Crystal  Symmetry  System  Theory  Remark  Result
Ba2CaRuO6  I4/m  -  DFT-LDA  not the ground state  D(E) averaged from about 0.4 eV below to about 0.4 eV above EF 0.509 states/eV per atom; spin polarisation in the vicinity of the Fermi level 29.71 %; maximum spin magnetic moment on a single atom 0.894 μ_B
Al₂GeSe  I-42d  biaxially strained by +3% in the (001) plane, cell otherwise fixed  DD-RSH-CAM  -  calculated bandgap energy 1.85 eV